{"formula": "the reaction NiCpN* → NiN* + (Cp)* on Al-terminated NiAl(100)", "xc": "harmonic transition-state theory on RPBE//rev-vdW-DF2", "remark": "no saddle, and the path may rise further", "lg(k_fwd/s⁻¹) at 200 °C": 10.6, "lg(k_fwd/s⁻¹) at 300 °C": 11.0, "lg(k_fwd/s⁻¹) at 400 °C": 11.3, "log10 kb (s⁻¹ per site, unit coverages) at 300 °C": 6.8}